Hg3Na (P63/mmc, #194) by r2SCAN => mean atomic volume 24.4 Å3/atom
InLu3O6 (R-3, #148), (11-23) face by r2SCAN => surface energy 1.45 J m-2
Sr3Ba2Ge2N6 (C2/c, #15), (110) face by r2SCAN => E_vac − E_VBM 2.58 eV
BiSbTe3 (P2/m, #10) by r²SCAN+rVV10 => total magnetic moment per atom 0.00 μB/atom
Cu2Y16P8S7 (P-3m1, #164) by r2SCAN => mean atomic volume 21.8 Å3/atom
2H delafossite copper(I) aluminate, temperature: 300 by r2SCAN => c-axis lattice thermal conductivity at room temperature from the Boltzmann transport equation with r2SCAN 78.23 W m⁻¹ K⁻¹ [measured: CuAlO2 (delafossite, R-3m): thermal conductivity = 3.5 W/(m K) (298 K)]
yttrium tungstate (P-1, #2), compare: structure by PBEsol => V_0 (PBEsol) 16.41 Å3/atom, PBEsol formation energy -2.664 eV/atom [measured: Y2W3O12 (Pbcn): formation enthalpy = -4740 kJ/mol]
Ba3Pd2S (Pmmn), (001) surface by r2SCAN => E_vac − E_F 2.09 eV
W15O37N3 (C2/m, #12) by r2SCAN => mass per unit volume 7.64 g/cm3, energy relative to competing phases 46 meV atom⁻¹, E_coh per atom 6.45 eV/atom, DOS at the Fermi level 0.19 per eV per atom
BiSrRbO3 (P213, #198) by r2SCAN => calculated E_g (direct) 4.20 eV
PaSr2P3 (Immm, #71) by r²SCAN+rVV10 => shear modulus 43 GPa, modulus of elasticity 106 GPa
SnNi (P63/mmc, #194), spin-orbit: if heavy by Eliashberg theory (on r²SCAN's linear response, with PBEsol's spin-orbit correction) => T_c from the isotropic Eliashberg equations using r2SCAN with any SOC correction applied 0.0 K, T_c (anisotropic Eliashberg, r2SCAN, any SOC correction included) 0.0 K, EPC constant λ (r2SCAN, SOC-corrected where applicable) 0.28, logarithmic moment ω_log of the Eliashberg spectral function at the r2SCAN level, after any spin-orbit correction 14.2 meV, r2SCAN electronic specific heat coefficient γ, including any spin-orbit correction 2.88 mJ/(mol K²), λ_ep⟨(ħω)²⟩ 80 meV²
CoPaGe (Pnma, #62) by AMSET without the carriers' screening of phonons (r²SCAN's bands fitted to HSE06's, with spin-orbit coupling) => fraction of hole scattering due to polar phonons in the pure crystal at 900 K 93 %, thermoelectric power factor (PF) anisotropy ratio, best/worst axis, with hole doping optimized for the best axis (AMSET, T = 900 K) 2.6, doping-optimised p-type AMSET power factor along the most favourable axis at 900 K 64.7 μW/(cm K²), σ (p = 10¹⁹ cm⁻³, 900 K, AMSET) 126 S/cm, μ_p from AMSET at 900 K and 10¹⁹ holes/cm³ 18 cm²/Vs
LuBN2 (P21, #4) by r2SCAN => total magnetic moment per atom 0.00 μB/atom
silver indium disulfide (P-4m2, #115) by r²SCAN+rVV10 => bulk elastic modulus 63 GPa [measured: AgInS2 (chalcopyrite, I-42d): bulk modulus = 54.1 GPa]
NaCl-type dysprosium monosulfide by r2SCAN => shear modulus 49 GPa, modulus of elasticity 128 GPa